DFT results

Within RPBE ΔSCF on r2SCAN+rVV10 geometries, a surface W atom (bonded to 10 W, and to S of the adsorbate; level with the adsorbate-free surface's top heavy atom; one of 2 alike) beside reacted SF6 (split into FS (on W) and 5 × F (on W)) on clean W(110) (0.88 nm⁻² coverage) (remark: its lab check passed, but had no case like this; other products may be lower) is found to have a W 4f7/2 BE (vs. EF, one-point calibration to experiment) of 31.20 eV and a W 4f7/2 CLS relative to the substrate component of -0.19 eV.